First-principles data

Q: What does PBEsol ΔSCF on r2SCAN geometries give for the gallium–fluorine complex (Ga_In–F_O) in bixbyite indium(III) oxide in Ia-3, cubic (charge +1, on the In site with 6 O at 2.13 to 2.23 Å, atom: Ga with 5 O at 1.90 to 2.09 Å, part of the defect) (remark: such values missed their lab check, which had only other elements)?
A: The Ga 2p XPS chemical shift vs. Ga on the In site (q = 0) is 0.55 eV.

Q: What does r2SCAN ΔSCF on HSE06 geometries give for a Ga atom (bonded to 3 N at 1.93 to 1.95 Å; 1.9 Å from the defect's centre; 5.9 Å into the GaN from the interface at the Ga face (0001) of GaN) at an N vacancy (charge +1; 5.9 Å into the GaN from the interface at the N face (000-1) of GaN) in a stack of SiO2 on polar-face GaN (remark: atoms' shifts narrowly missed their lab check; one small model of the interface)?
A: The Ga 2p core-level shift (CLS) from the mean binding energy inside the GaN in the absence of the defect is 0.57 eV.

Task: estimate the HSE06 ΔSCF on r2SCAN geometries result for a Ga atom (with a share of the trapped electrons; neighbours O at 1.87, 1.88 and 1.93 Å; nearest metal In at 2.66 Å; 2.78 Å from the defect) at interstitial H (charge -1; as a hydroxyl; nearest metals Zn at 2.4 Å, Zn at 2.4 Å, Zn at 2.5 Å, In at 2.7 Å and Ga at 2.8 Å) in amorphous InGaZnO4 (remark: not checked against measurements; a learned potential made the glass; metals trap two of the electrons, and in HSE06 such forms are almost never as stable as charge +1; includes a lasting rearrangement of the glass; without the cell's charged background, about 0.2 eV higher per unit of positive charge).
Answer: Ga 2p chemical shift in binding energy, referenced to the average of all Ga sites in the defect-free film -0.21 eV

Task: estimate the LAK ΔSCF on r2SCAN geometries result for a Ga atom (with a share of the trapped electrons; neighbours O at 1.88, 1.91 and 1.91 Å; nearest metal In at 2.60 Å; 4.47 Å from the defect) at interstitial H (charge -1; as a hydroxyl; nearest metals Zn at 2.4 Å, In at 2.7 Å, Ga at 2.7 Å, Zn at 2.7 Å and In at 2.8 Å) in non-crystalline In–Ga–Zn oxide with [In]:[Ga]:[Zn] = 1:3:2 (remark: not checked against measurements; a learned potential made the glass; metals trap two of the electrons, and in HSE06 such forms are almost never as stable as charge +1; includes a lasting rearrangement of the glass; without the cell's charged background, about 0.2 eV higher per unit of positive charge).
Answer: Ga 2p chemical shift in binding energy, referenced to the average of all Ga sites in the defect-free film -0.76 eV

Task: estimate the HSE06 ΔSCF on r2SCAN geometries result for a Ga atom (neighbours O at 1.83, 1.83 and 1.85 Å; H at 1.69 Å; nearest metal Zn at 2.91 Å; 1.69 Å from the defect) at an O vacancy holding two H (charge +2; as one H on metal and a hydroxyl; the missing O was bonded to 1 Ga and 2 Zn; nearest metals Ga at 1.8 Å, Zn at 1.9 Å, Zn at 2.9 Å, Ga at 3.3 Å and Zn at 3.4 Å) in non-crystalline In–Ga–Zn oxide with [In]:[Ga]:[Zn] = 1:1:4 (remark: not checked against measurements; a learned potential made the glass; without the cell's charged background, about 0.2 eV higher per unit of positive charge).
Answer: Ga 2p chemical shift in binding energy, referenced to the average of all Ga sites in the defect-free film 0.56 eV

Q: What does HSE06 ΔSCF on r2SCAN geometries give for a Ga atom (neighbours O at 1.84, 1.86 and 1.94 Å; H at 1.58 Å; nearest metal Zn at 2.85 Å; 1.58 Å from the defect) at an O vacancy holding two H (charge 0; as two H on metals; the missing O was bonded to 1 In, 1 Ga and 1 Zn; nearest metals Zn at 1.5 Å, Ga at 2.0 Å, In at 2.2 Å, Ga at 2.8 Å and Zn at 3.7 Å) in non-crystalline In–Ga–Zn oxide with [In]:[Ga]:[Zn] = 2:1:1 (remark: not checked against measurements; a learned potential made the glass)?
A: The Ga 2p chemical shift in binding energy, referenced to the average of all Ga sites in the defect-free film is -0.07 eV.

Task: estimate the r2SCAN ΔSCF on HSE06 geometries result for a Ga atom (bonded to 3 N at 1.87 to 1.89 Å; 2.7 Å from the defect's centre; 1.1 Å into the GaN from the interface at the Ga face (0001) of GaN) at an N vacancy (charge +1; 1.5 Å into the amorphous Si3N4 from the interface at the Ga face (0001) of GaN) in a stack of Si3N4 on polar-face GaN (remark: atoms' shifts narrowly missed their lab check; one small model of the interface; a bond of the stack has broken).
Answer: Ga 2p core-level shift (CLS) from the mean binding energy inside the GaN in the absence of the defect 1.20 eV

Task: estimate the r2SCAN ΔSCF result for a Ga atom (with a share of the trapped electrons; neighbours O at 1.85, 1.88 and 1.91 Å; nearest metal Zn at 2.72 Å; 1.71 Å from the defect) at an O vacancy (charge 0; the missing O was bonded to 1 In, 1 Ga and 2 Zn; nearest metals Ga at 1.7 Å, Zn at 1.8 Å, Zn at 1.9 Å, In at 2.6 Å and Ga at 3.3 Å) in non-crystalline In–Ga–Zn oxide with [In]:[Ga]:[Zn] = 3:1:2 (remark: not checked against measurements; a learned potential made the glass).
Answer: Ga 2p chemical shift in binding energy, referenced to the average of all Ga sites in the defect-free film -0.11 eV

Q: What does HSE06 ΔSCF on r2SCAN geometries give for a vacancy of O next to interstitial H in β-Ga2O3 in C2/m (charge +1, on the O site with 3 Ga at 1.84 to 1.94 Å, atom: Ga with 1 H at 1.62 Å and 3 O at 1.84 to 1.86 Å, 1.6 Å from the defect) (remark: such values missed their lab check, which had only other elements; the H fills the vacancy)?
A: The Ga 2p XPS chemical shift vs. the equivalent site in the defect-free crystal is 0.44 eV and the Ga 2p BE shift referenced to the mean over Ga sites in the pristine host is 0.48 eV.

Q: What does HSE06 ΔSCF on r2SCAN geometries give for a Ga atom (neighbours O at 1.89, 1.90, 1.91, 1.96 and 2.12 Å; nearest metal Zn at 2.83 Å) in amorphous gallium-zinc oxide (1:2 Ga:Zn) (non-defective cell, melt-quench realization 1) (remark: not checked against measurements; a learned potential made the glass)?
A: The Ga 2p chemical shift in binding energy, referenced to the average of all Ga sites in the defect-free film is 0.13 eV.

Task: estimate the r2SCAN ΔSCF result for a Ga atom (neighbours O at 1.77, 1.83, 1.86 and 2.06 Å; nearest metal Ga at 2.74 Å; 3.21 Å from the defect) at an O vacancy (charge +2; the missing O was bonded to 2 Ga and 1 Zn; nearest metals Zn at 1.9 Å, Ga at 2.2 Å, Zn at 2.5 Å, Zn at 2.6 Å and Ga at 2.9 Å) in non-crystalline In–Ga–Zn oxide with [In]:[Ga]:[Zn] = 1:1:2 (remark: not checked against measurements; a learned potential made the glass; includes a lasting rearrangement of the glass; without the cell's charged background, about 0.2 eV higher per unit of positive charge).
Answer: Ga 2p chemical shift in binding energy, referenced to the average of all Ga sites in the defect-free film 0.26 eV

Q: What does r2SCAN ΔSCF give for a Ga atom (neighbours O at 1.82, 1.88, 1.94, 2.00 and 2.01 Å; nearest metal Ga at 2.99 Å; 2.38 Å from the defect) at interstitial H (charge +1; as a hydroxyl; nearest metals Ga at 2.4 Å, Ga at 2.5 Å, In at 2.5 Å, In at 2.6 Å and Ga at 3.1 Å) in amorphous indium-gallium oxide (1:1 In:Ga) (remark: not checked against measurements; a learned potential made the glass; without the cell's charged background, about 0.2 eV higher per unit of positive charge)?
A: The Ga 2p chemical shift in binding energy, referenced to the average of all Ga sites in the defect-free film is 0.10 eV.

Q: What does r2SCAN ΔSCF give for a Ga atom (neighbours O at 1.86, 1.86, 1.87 and 1.98 Å; H at 1.81 Å; nearest metal In at 2.97 Å; 1.81 Å from the defect) at interstitial H (charge -1; as H on metal; nearest metals Ga at 1.8 Å, In at 1.9 Å, In at 2.7 Å, Ga at 2.9 Å and Ga at 3.4 Å) in amorphous indium-gallium oxide (1:2 In:Ga) (remark: not checked against measurements; a learned potential made the glass; usually not the lowest form at this charge; without the cell's charged background, about 0.2 eV higher per unit of positive charge)?
A: The Ga 2p chemical shift in binding energy, referenced to the average of all Ga sites in the defect-free film is -0.59 eV.

Q: What does r2SCAN ΔSCF give for a Ga atom (neighbours O at 1.87, 1.90, 1.93 and 1.97 Å; H at 1.69 Å; nearest metal Ga at 2.91 Å; 1.69 Å from the defect) at an O vacancy holding one H (charge +1; as H on metal; the missing O was bonded to 1 In and 2 Ga; nearest metals Ga at 2.0 Å, In at 2.0 Å, Ga at 2.4 Å, Ga at 3.5 Å and Zn at 3.5 Å) in non-crystalline In–Ga–Zn oxide with [In]:[Ga]:[Zn] = 2:3:1 (remark: not checked against measurements; a learned potential made the glass; without the cell's charged background, about 0.2 eV higher per unit of positive charge)?
A: The Ga 2p chemical shift in binding energy, referenced to the average of all Ga sites in the defect-free film is -0.20 eV.

Q: What does LAK ΔSCF on r2SCAN geometries give for a Ga atom (neighbours O at 1.83, 1.83, 1.99 and 2.21 Å; H at 1.60 Å; nearest metal Zn at 2.91 Å; 1.6 Å from the defect) at an O vacancy holding one H (charge -1; as H on metal; the missing O was bonded to 2 Ga and 1 Zn; nearest metals Ga at 1.7 Å, Zn at 1.8 Å, Ga at 2.5 Å, Zn at 3.1 Å and Zn at 3.3 Å) in amorphous gallium-zinc oxide (1:5 Ga:Zn) (remark: not checked against measurements; a learned potential made the glass; metals trap two of the electrons, and in HSE06 such forms are almost never as stable as charge +1; without the cell's charged background, about 0.2 eV higher per unit of positive charge)?
A: The Ga 2p chemical shift in binding energy, referenced to the average of all Ga sites in the defect-free film is -0.18 eV.

Task: estimate the HSE06 ΔSCF result for a Ga atom (bonded to 4 N at 1.93 to 1.95 Å; 2.4 Å from the defect's centre; 6.1 Å into the GaN from the interface at the Ga face (0001) of GaN) at interstitial H (charge +1; 5.4 Å into the GaN from the interface at the N face (000-1) of GaN) in a stack of pseudomorphic Al0.25Ga0.75N/GaN(0001) (remark: atoms' shifts narrowly missed their lab check; one small model of the interface; the alloy is an ordered stand-in).
Answer: Ga 2p core-level shift (CLS) from the mean binding energy inside the GaN in the absence of the defect 0.42 eV

Task: estimate the r2SCAN ΔSCF on HSE06 geometries result for a Ga atom (bonded to 5 O at 1.86 to 2.02 Å; 0.9 Å into the amorphous InGaZnO4 from the interface) in a stack of amorphous Al2O3 on amorphous InGaZnO4 (remark: atoms' shifts narrowly missed their lab check; one small model of the interface).
Answer: Ga 2p core-level shift with respect to the mean binding energy in the a-InGaZnO4 interior -0.21 eV

Task: estimate the HSE06 ΔSCF on r2SCAN geometries result for a Ga atom (neighbours O at 1.88, 1.90, 1.93, 1.95 and 2.12 Å; nearest metal In at 3.05 Å) in amorphous indium-gallium oxide (3:1 In:Ga) (non-defective cell, melt-quench realization 1) (remark: not checked against measurements; a learned potential made the glass).
Answer: Ga 2p chemical shift in binding energy, referenced to the average of all Ga sites in the defect-free film -0.33 eV

Q: What does LAK ΔSCF on r2SCAN geometries give for the metal atom (of those within 4 Å) whose 1s level changes most at interstitial H (charge +1) in non-crystalline In–Ga–Zn oxide with [In]:[Ga]:[Zn] = 1:4:1 (remark: not checked against measurements; a learned potential made the glass; without the cell's charged background, about 0.2 eV higher per unit of positive charge; some sites include a lasting rearrangement of the glass)?
A: The Ga 2p binding energy minus its mean value in the defect-free film (averaged over 7 Ga sites) is 0.22 eV, the minimum Ga 2p core-level binding-energy shift over 7 Ga sites (relative to the Ga mean in the defect-free film) is -0.11 eV and the XPS binding-energy shift of Ga 2p from the gallium average in the defect-free film (highest value among 7 sites where the probed atom is Ga) is 0.44 eV.

Q: What does HSE06 ΔSCF on r2SCAN geometries give for a Ga atom (neighbours O at 1.87, 1.87, 1.94 and 1.95 Å; H at 1.68 Å; nearest metal Ga at 2.83 Å; 1.68 Å from the defect) at an O vacancy holding two H (charge 0; as two H on metals; the missing O was bonded to 2 Ga and 2 Zn; nearest metals Zn at 1.8 Å, Ga at 2.0 Å, Ga at 2.1 Å, Zn at 2.3 Å and Ga at 3.3 Å) in amorphous gallium-zinc oxide (5:1 Ga:Zn) (remark: not checked against measurements; a learned potential made the glass)?
A: The Ga 2p chemical shift in binding energy, referenced to the average of all Ga sites in the defect-free film is -0.22 eV.

Task: estimate the HSE06 ΔSCF on r2SCAN geometries result for O on N's site next to Zn on Ga's site in wurtzite GaN in P63mc (charge 0, atom: Ga with 3 N at 1.92 to 1.93 Å and 1 O at 1.96 Å, 2.0 Å from the defect) (remark: such values missed their lab check, which had only other elements).
Answer: ΔBE(Ga 2p) vs. defect-free bulk 0.47 eV

Q: What does LAK ΔSCF on r2SCAN geometries give for a Ga atom (with a share of the trapped electrons; neighbours O at 1.88, 1.90 and 1.92 Å; nearest metal In at 2.59 Å; 2.57 Å from the defect) at an O vacancy holding one H (charge -1; as H on metal; the missing O was bonded to 2 Ga and 1 Zn; nearest metals Zn at 1.7 Å, Ga at 1.8 Å, Ga at 2.6 Å, Zn at 2.9 Å and In at 3.2 Å) in non-crystalline In–Ga–Zn oxide with [In]:[Ga]:[Zn] = 2:1:2 (remark: not checked against measurements; a learned potential made the glass; it may ionize in a larger cell; metals trap two of the electrons, and in HSE06 such forms are almost never as stable as charge +1; includes a lasting rearrangement of the glass; without the cell's charged background, about 0.2 eV higher per unit of positive charge)?
A: The Ga 2p chemical shift in binding energy, referenced to the average of all Ga sites in the defect-free film is -0.49 eV.

Q: What does r2SCAN ΔSCF on HSE06 geometries give for a Ga atom (bonded to 3 O at 1.82 to 1.94 Å and 1 In at 2.59 Å; 1.5 Å from the defect's centre; 2.4 Å into the amorphous InGaZnO4 from the interface) at an O vacancy (charge 0; 1.3 Å into the amorphous InGaZnO4 from the interface) in a stack of amorphous SiO2 on amorphous InGaZnO4 (remark: atoms' shifts narrowly missed their lab check; one small model of the interface; includes a wider rearrangement of the stack)?
A: The ΔE_B(Ga 2p) referenced to the average line position inside the a-InGaZnO4 layer without the defect is -0.93 eV.

Task: estimate the HSE06 ΔSCF on r2SCAN geometries result for the hydrogen–vacancy complex (H_i–Va_Ga) in cubic gallium arsenide (charge -2, atom: Ga with 4 As at 2.41 to 2.49 Å, 3.9 Å from the defect) (remark: such values missed their lab check, which had only other elements; one k-point can split like atoms by about 0.3 eV).
Answer: ΔBE(Ga 2p) vs. defect-free bulk -0.63 eV